First-principles data

Within HSE06, UB2C (R-3m) is found to have a density of states within about 0.4 eV of the Fermi level of 0.302 states/eV per atom, a spin polarisation near the Fermi level of 37.24 % and a largest spin moment on one atom of 1.741 μB. Within PBEsol, TlCs2Cl5(100) surface (I4mm) (15.4 Å thick) is found to have an electron affinity of 4.9 eV. Within r2SCAN, MgCa4SrO6 (C2/m) is found to have a hole mass (harmonic mean over directions) of 0.899 m_e and an energy of mixing from SrCa5O6 and SrMg5O6 in the C2/m structure of 39.74 meV/atom. Within PBEsol, Pd2Nb(010) surface (Immm) (9.8 Å thick) is found to have a work function of 4.5 eV.